First-principles data

| crystal | space group | system | method | remark | substitution energy [eV] |
|---|---|---|---|---|---|
| rhombohedral In₄Te₂SeS | R3m, rhombohedral | P_Te defect (site 2 of 2), 1-in-8 replacement | PET-MAD-S 1.6+D3(BJ) (machine-learned potential) | - | 1.05 |
| hexagonal GdAgSi | P-62m, hexagonal | Hf_Gd defect, 1-in-9 replacement | MACE-MPA-0 (machine-learned potential) | - | 0.82 |
| rhombohedral LaAlO₃ | R-3c, rhombohedral | Hf_Al defect, 1-in-8 replacement | WC | doubtful: it includes the strain energy of another functional's geometry | 1.65 |
| trigonal InSnSb | P3m1, trigonal | Pb_In defect, 1-in-9 replacement | PET-MAD-S 1.6 (machine-learned potential) | - | 0.16 |